Within DFT (PBEsol), a sheet of ZrSn2SeS5 is found to have a conduction-band effective mass of 0.60 m_e.

LiS (No. 194) was studied in DFT (PBE), where its conduction-band effective mass equals 0.52 m_e.

Sr2HfTiO6 (No. 87) was studied in DFT (PBE) (remark: doubtful), where its conduction-band effective mass equals 0.79 m_e.

Within DFT (PBE), InGaAl6B4As12 (No. 1) is found to have a conduction-band effective mass of 0.12 m_e.

Ga4AlP5 (I-4) was studied in PBE+D3, where its conduction-band effective mass equals 0.33 m_e.

Within DFT (PBE), Ga7AsP3Sb3 (No. 146) is found to have a conduction-band effective mass of 0.03 m_e.

Within DFT (PBE), HgMg3Zn2S4Se2 (No. 8) is found to have a conduction-band effective mass of 0.18 m_e.

Within PBE+D3(BJ), a sheet of InGaSe3 (R3m) (1 layer) is found to have a conduction-band effective mass of 0.15 m_e.

Within DFT (PBE), CaSc2CO2 (I4/mmm) is found to have a conduction-band effective mass of 0.28 m_e.

A sheet of MgGeSi2O6 (No. 146) (1 layer) was studied in DFT-LDA, where its conduction-band effective mass equals 1.12 m_e.

ordered Sn0.5Si0.5O2 (No. 20) was studied in PW91, where its conduction-band effective mass equals 0.56 m_e.

Sr3SnHf2O9 (Cmmm) was studied in r2SCAN meta-GGA, where its conduction-band effective mass equals 0.46 m_e.

Within mBJ, KLiTa2O6 (No. 146) is found to have a conduction-band effective mass of 0.80 m_e.

Within PBE+D3, CdMg2Zn2Te5 (Pm) is found to have a conduction-band effective mass of 0.11 m_e.

SrPbTi2O6 (No. 225) was studied in DFT (PBEsol) (remark: doubtful), where its conduction-band effective mass equals 0.59 m_e.

Within DFT (PBE), In2Al3PAs4 (No. 44) is found to have a conduction-band effective mass of 0.10 m_e.